crystal	symmetry	system	functional	remark	result
Ge(111) with one H bonded to every outermost Ge atom	-	etch step (*Ge)SiH3 + H(g) → *Ge• + SiH4(g) (H• breaking the last Si-Ge back bond, from the Si side), 1.25 nm² cell	HSE06-D3(BJ)//r2SCAN+rVV10	not checked against measurements	reaction energy from the separated reactants to the separated products -0.97 eV; reaction energy with products still adsorbed, relative to the separated reactants -1.25 eV; desorption energy (E_des) of the gas-phase product 0.28 eV
the reaction Rh(hfac)(CO)2* → Rh(CF3C(O)CC(CF3)O)(CO)2* + H* on Rh(211) precovered with 4.5 Si per nm²	-	1.78 nm² cell, hfac: hexafluoroacetylacetonate	harmonic transition-state theory on r2SCAN+rVV10//rev-vdW-DF2	the same calculation in rev-vdW-DF2 missed its lab check on clean surfaces' barriers; the slab's lower magnetic state isn't used; may be too fast, as any rise to the separated fragments isn't counted	log10 of the rate constant of the forward reaction in s⁻¹ at 200 °C 4.6; log10 of the rate constant of the forward reaction in s⁻¹ at 300 °C 6.1; log10 of the rate constant of the forward reaction in s⁻¹ at 400 °C 7.1; reactive sticking coefficient at 300 °C (log10) 0.0
amorphous In-Ga-Zn-O (In:Ga:Zn = 5:1:3)	-	In atom (bonded to 5 O; 3.34 Å from the defect) at an O vacancy (charge +2; the missing O was bonded to 3 In and 1 Zn; nearest metals Zn at 2.1 Å, In at 2.5 Å, In at 2.6 Å, In at 2.8 Å and Zn at 3.1 Å)	LAK on r2SCAN geometries	such values missed their lab check, which had only other elements; a learned potential made the glass; includes a lasting rearrangement of the glass	¹¹⁵In quadrupolar coupling constant C_Q 159 MHz
amorphous In-Ga-Zn oxide (In:Ga:Zn = 2:1:2)	-	O atom (bonded to 1 Ga and 3 Zn; 2.74 Å from the defect) at an O vacancy (charge 0; the missing O was bonded to 1 In, 1 Ga and 1 Zn; nearest metals Ga at 1.7 Å, Zn at 1.8 Å, Zn at 2.6 Å, In at 2.9 Å and Ga at 3.7 Å)	HSE06 on r2SCAN geometries	such values missed their lab check; a learned potential made the glass	C_Q(¹⁷O) -3.96 MHz
(110) face of bare copper	-	ordered monolayer of the phosphonic acid C10H6F17O3P (R-PO(OH)2 → RPO3H* + ½ H2, R = 1H,1H,2H,2H-perfluorodecyl), 2.79 molecules per nm², 1 per cell	r2SCAN+rVV10 on rev-vdW-DF2 geometries	not checked against measurements	WF of the uncoated surface 4.55 eV
an As dangling bond (backed by one Al, one Ga and one In) with added NH2 near the interface of Al2O3 on As-terminated In0.5Ga0.5As(001)	-	0.8 Å into the In0.5Ga0.5As from interface 2, the lower As-terminated (001) face of In0.5Ga0.5As against Al2O3	hybrid DFT (HSE06)	one site in one model; the defect moves or rebonds away from this site; the site was built around H, so may be tight; a lower structure may be missing; the passivant also bonds to other atoms; not checked against measurements	NH₂ removal energy to a free NH₂ radical with E_F at the In₀.₅Ga₀.₅As valence-band maximum 2.29 eV; ΔE_b (positive if bound) vs. free •NH₂, E_F = (E_VBM + E_CBM)/2 of In₀.₅Ga₀.₅As 2.55 eV
HI(ad) on a Ru(0001) slab preloaded with 1.9 C5H4Et groups per nm²	-	1.59 nm² cell	r2SCAN+rVV10//rev-vdW-DF2	the same calculation in rev-vdW-DF2 missed its lab check on clean surfaces	surface binding energy of the adsorbate, E_b (negative if bound) -0.80 eV
amorphous HfAl2O5	-	reaction Al-O + HCl → Al-Cl + H-O of one molecule with one Al-O bond, at one 1.8 Å bond picked for a low transition state and for a low product, with the attacked Al bonded to 4 O, and the leaving O to 3 Al at angles of 120° and 131° to the bond	PBE0-D3(BJ) on r2SCAN+rVV10 geometries	a learned potential made the glass; the molecule falls apart with no barrier	calculated band gap E_g of the simulation cell (Γ point, product) 6.62 eV
single zirconium adatom at an A-type step, with its square microfacet, on Re(0001)	-	-	transition-state theory on PBEsol with r2SCAN+rVV10's prefactor	the same calculation in r2SCAN+rVV10 missed its lab check on barriers; only a scale, as the barrier is under 3 kT	per-path rate constant for adatom hopping on the terrace at 250 °C 1.1e+11 s⁻¹; per-path rate constant for adatom hopping on the terrace at 400 °C 2.1e+11 s⁻¹
beta-Ga2O3	C2/m	Li on Ga's site next to N on O's site, charge 0, spin 1/2, on the O site with 3 Ga at a mean 1.91 Å and the Ga site with 6 O at a mean 2.00 Å, about C1 symmetry, nucleus: N with 1 O at 1.36 Å and 2 Ga at 1.94 to 2.11 Å, part of the defect and with the most spin	DD-PBE0 on HSE06 geometries	-	isotropic part of the nitrogen-14 hyperfine tensor 37.8 MHz; ¹⁴N anisotropic hyperfine constant b (A∥ = a + 2b) 38.2 MHz; quadrupolar coupling constant C_Q for nitrogen-14 -5.22 MHz; Voronoi spin population of the atom 0.725 electrons
conversion of adsorbed HCOOH to adsorbed COOH plus adsorbed hydrogen on Ir(211) covered beforehand by 1.6 hfac per nm²	-	1.82 nm² cell, hfac: hexafluoroacetylacetonate	RPBE//rev-vdW-DF2	not checked against measurements	energy of reaction with all species adsorbed separately -0.80 eV
gaseous Mo(C2H4)(CO)4	-	name: tetracarbonyl(ethylene)molybdenum	G0W0@ωB97X-D3(BJ)//ωB97X-D3(BJ)	not checked against measurements	binding energy of occupied level 13, counted from the highest, with levels of like energy grouped 18.0 eV; binding energy of occupied level 14, counted from the highest, with levels of like energy grouped 18.6 eV; binding energy of occupied level 15, counted from the highest, with levels of like energy grouped 18.9 eV; binding energy of occupied level 16, counted from the highest, with levels of like energy grouped 20.0 eV; binding energy of occupied level 17, counted from the highest, with levels of like energy grouped 24.8 eV; binding energy of occupied level 18, counted from the highest, with levels of like energy grouped 33.5 eV
gallium(III) arsenide (GaAs)	-	defect pair of Te incorporated on the As sublattice and B incorporated on the Ga sublattice, charge +1, atom: As with 1 B at 2.15 Å and 3 Ga at 2.49 to 2.50 Å, 2.1 Å from the defect	r2SCAN ΔSCF	such values missed their lab check; one k-point can split like atoms by about 0.3 eV	change in arsenic 3d binding energy from its perfect-crystal value 0.49 eV; As 3d BE shift due to initial-state effects, relative to the perfect lattice 0.49 eV; ΔE_B(As 3d) due to final-state effects (vs. the pristine host) 0.00 eV
glassy SrTiO₃	-	reaction Ti-O + NH3 → Ti-NH2 + H-O of one molecule with one Ti-O bond, at one 1.98 Å bond picked for a low transition state and for a low product, with the attacked Ti bonded to 5 O, and the leaving O to 3 Ti and 1 Sr at angles of 96°, 107° and 156° to the bond, in the product	r2SCAN+rVV10	a learned potential made the glass; other bonds change too; the attacked bond doesn't fully break	distance between the attacked Ti and the leaving O 2.15 Å; internuclear distance r between the attacked titanium and the nitrogen of the attacking molecule 2.28 Å; interatomic distance between the reacting molecule's N and the migrating H 2.25 Å; distance d(O–H) between the leaving and transferred atoms 0.98 Å
gas-phase addition of CH₃OH to MoO₂(acac)2 giving MoO(CH₃O)(acac)2(OH)	-	acac: acetylacetonate	ωB97M-V//ωB97X-D3(BJ) (ωB97X-V for some structures)	not checked against measurements	ΔH_rxn at 298 K 14.4 kJ mol⁻¹; Gibbs free energy of reaction at 100 °C and 1 bar 75.5 kJ mol⁻¹; Gibbs free energy of reaction at 200 °C and 1 bar 92.5 kJ mol⁻¹; Gibbs free energy of reaction at 300 °C and 1 bar 109.3 kJ mol⁻¹; Gibbs free energy of reaction at 400 °C and 1 bar 126.1 kJ mol⁻¹
the aqueous cleavage of the Si-Ge bond of Si(OH)3-GeH3 (a cluster model of SiGe) by HF with H3O⁺	-	3 further explicit waters, etchant at 1 mol/L, its parts already together, associative path	ωB97M-V/SMD//B3LYP-D4	this method missed its lab check	Gibbs energy change ΔG for forming the prereaction complex from the separated reactants at 25 °C 21.1 kJ mol⁻¹; free energy of TS1 with respect to the isolated reactants at 25 °C (Si–F formation with 2 H transfers) 65.3 kJ mol⁻¹; Gibbs free energy of the first intermediate (adduct) relative to the separated reactants at 25 °C 48.1 kJ mol⁻¹; Gibbs energy at 25 °C of the second transition state, where the silicon–germanium bond breaks, referenced to infinitely separated reactants 73.0 kJ mol⁻¹; free energy of intermediate 2, with the bond cleaved and a new group on the centre, relative to the isolated reactants at 25 °C 61.0 kJ mol⁻¹; ΔG of the product complex vs. separated reactants (25 °C) -99.2 kJ mol⁻¹
Al(CH3)3 adsorbed on Al-terminated Al3Ta(110) precovered with 8.6 C per nm²	-	1.4 nm² cell	rev-vdW-DF2	the surface itself rearranges; the layer rearranges into a lower form than its reference; an adsorbed state may be short-lived; it may split as it lands; the layer has a lower arrangement that the search missed; may include a further rebuilding of the surface	minimum Al-Al bond length between adsorbate and surface 2.65 Å; shortest interfacial C–Al bond, adsorbate C to surface Al 2.08 Å; longest intra-adsorbate Al-C bond length 2.26 Å
amorphous In-Ga-Zn-O (In:Ga:Zn = 1:1:4)	-	Zn atom (bonded to 4 O at 1.89 to 2.07 Å), defect-free, quenched sample 5	LAK on r2SCAN geometries	such values missed their lab check; a learned potential made the glass	⁶⁷Zn quadrupolar coupling constant C_Q -19.2 MHz
ligand-exchange pathway from TiH₂F₂ + SiH₄ to TiH₃F + SiH₃F in the gas phase	-	-	ωB97M-V//ωB97X-D3(BJ)	not checked against measurements; the saddle lies below the separated products	singlet TS enthalpy relative to isolated reactants (T = 298 K) 82.9 kJ mol⁻¹
gas-phase dissociative ionization e⁻ + Ta(NEt)I3 → Ta(NEt)I2 + I⁺ + 2 e⁻	-	-	CCSD(T)//ωB97X-D3(BJ)	not checked against measurements; includes a large, rough spin-orbit shift	thermochemical threshold E_th(0 K) 13.68 eV
Al(CH₃) adlayer on the Al/Cu-terminated (001) surface of η2-CuAl (axis setting b < c < a)	-	1.23 nm² cell	r2SCAN+rVV10//rev-vdW-DF2	not checked against measurements; lies above a mixture of thinner and denser layers in rev-vdW-DF2	average formation energy per adsorbed species at 4.1 per square nanometre, referred to solid aluminum and the gases CH₄ and H₂ 0.06 eV
a-Al₂O₃ functionalized with OH at 7.2 groups/nm²	-	Hf atom (bonded to 4 N, and to O of the surface) of intact adsorbed Hf(NEtMe)4, coverage 0.45 per nm²	HSE06 ΔSCF on r2SCAN+rVV10 geometries	its lab check passed, but had no case like this; one small patch, and a learned potential made the glass; the surface is metastable, as it has a lower form; its calibration, in a metal, may not carry over; at best metastable, as a reacted form is lower; less sure for a transition metal in a compound	Hf 4f7/2 core ionization energy (relative to the vacuum level of the surface with no adsorbate, calibrated using one experimental peak) 20.91 eV
glassy As₂Se₃	-	reaction Se-Se + HF → Se-F + H-Se of one molecule with one Se-Se bond, at one 2.35 Å bond picked for a low transition state, for a low product and as typical, with the attacked Se bonded to 1 Se and 1 As, and the leaving Se to 1 Se and 1 As at an angle of 101° to the bond	r2SCAN+rVV10	not checked against measurements; a learned potential made the glass	relative energy ΔE of the reactant complex (free gas + empty glass = 0) -0.31 eV
reaction Cu(acac)2* → Cu(acac)* + acac* on Al-terminated θ-CuAl₂(001) precovered with 2.7 C₂H₅ per nm²	-	1.83 nm² cell, acac: acetylacetonate	harmonic transition-state theory on rev-vdW-DF2	this method missed its lab check on clean surfaces' barriers; the surface itself rearranges; it may split as it lands; the saddle has no imaginary mode on a rigid slab; an earlier saddle may be higher; may be too fast, as any rise to the separated fragments isn't counted	log10 of the rate constant of the forward reaction in s⁻¹ at 200 °C 6.9; log10 of the rate constant of the forward reaction in s⁻¹ at 300 °C 7.9; log10 of the rate constant of the forward reaction in s⁻¹ at 400 °C 8.6
clean (0001) surface of cobalt	-	Co atom (bonded to 7 C, and to 2 Co of the surface) of intact adsorbed CoCp(CO)2, coverage 1.19 per nm²	RPBE ΔSCF on r2SCAN+rVV10 geometries	its lab check passed, but had no case like this; less sure for a transition metal in a compound	E_B(Co 2p3/2) − E_B(substrate Co 2p3/2) 0.82 eV
a single Ti adatom at a B step (with a triangular microfacet) of Pd(111)	-	-	transition-state theory on PBEsol	the same calculation in r2SCAN+rVV10 missed its lab check on barriers; the adatom is metastable, as it's lower once it enters or rearranges the surface; the program warned about an electronic state; the prefactor is assumed, and may be tenfold off; only a scale, as the barrier is under 3 kT	per-path rate constant for interlayer exchange down the step at 400 °C 3.4e+11 s⁻¹
amorphous In-Ga-Zn-O (In:Ga:Zn = 2:3:1)	-	In atom (neighbours O at 1.99, 2.09, 2.13, 2.32 and 2.36 Å; nearest metal Zn at 3.10 Å; 4.96 Å from the defect) at an O vacancy with one H 2.3 Å away (charge 0; as H on metal; the missing O was bonded to 2 Ga and 1 Zn; the metals nearest to the vacant site are Ga at 1.6 Å, Zn at 2.6 Å, Ga at 2.9 Å, Zn at 3.4 Å and Ga at 3.4 Å)	HSE06 on r2SCAN geometries	a learned potential made the glass; this form is never the stable one in HSE06	N_s↑ − N_s↓ in the atom's PAW sphere 0.001 electrons; on-site p spin magnetisation within the PAW radius 0.000 electrons; d-orbital spin population in the atom's PAW sphere 0.000 electrons
amorphous In-Ga-Zn-O (In:Ga:Zn = 1:3:2)	-	O atom (bonded to 1 In, 1 Ga and 1 Zn; 3.76 Å from the defect) at an O vacancy (charge +2; the missing O was bonded to 1 In, 2 Ga and 1 Zn; nearest metals In at 2.1 Å, Zn at 2.3 Å, Ga at 2.4 Å, Ga at 2.4 Å and In at 2.8 Å)	DFT (r2SCAN)	such values missed their lab check; a learned potential made the glass	C_Q(¹⁷O) 4.50 MHz; EFG asymmetry parameter η 0.40
delta-ZnCl₂ (100)	-	ligand transfer Cl* + Al(CH3)3 → CH3* + AlCl(CH3)2, which hands CH3 to a top Zn atom (originally bonded to 4 Cl), 1.82 nm² cell	rev-vdW-DF2//r2SCAN+rVV10	r2SCAN+rVV10 missed its lab check on barriers	backward barrier from the adsorbed product state 0.06 eV
Ti diffusion along the Σ13 (431)[-111] symmetric tilt grain boundary in bcc Mo	-	-	DFT (r2SCAN)	this method missed its lab check	migration energy of the Ti–vacancy pair on Mo sites along [1̄11] 1.47 eV; migration energy of the Ti–vacancy pair on Mo sites along [25̄7] 1.53 eV; titanium interstitial or interstitialcy migration barrier in the [1̄11] direction 1.02 eV; titanium interstitial or interstitialcy migration barrier in the [25̄7] direction 1.24 eV
silicon carbide (SiC)	P6₃mc	C vacancy at the Si core of the basal 90° Shockley partial, 4H polytype, Burgers vector 1/3⟨1-100⟩, line along ⟨11-20⟩, glide plane (0001), core structure: glide set, with the single-period reconstruction, one defect per 12.3 Å of line	dielectric-dependent r2SCAN hybrid on r2SCAN geometries	the same calculation in r2SCAN missed its lab check in Si; may include the metastable core's own relaxation	defect–dislocation binding energy at midgap E_F, q = 0 at the core and q = +2 in the bulk, positive for attraction 2.77 eV
hydroxylated (1̄11) surface of monoclinic ZrO₂ with 4.5 bridging OH groups per nm²	-	surface Zr atom (bonded to 6 O; 1.3 Å below the adsorbate-free surface's top heavy atom) beside the adsorbed product of the step O-H* + (O)2Zr(C5H5)(NMe2)* → (O)3Zr(C5H5)* + HNMe2 (earlier: ZrCp(NMe2)3 binds at O-H and loses NMe2 as HNMe2, then the grafted group loses NMe2 as HNMe2 to another O-H), coverage 0.75 per nm²	HSE06 ΔSCF on r2SCAN+rVV10 geometries	its lab check passed, but had no case like this; the product may have lower forms; less sure for a transition metal in a compound	E_B(Zr 3d5/2) − E_B(substrate Zr 3d5/2) -0.07 eV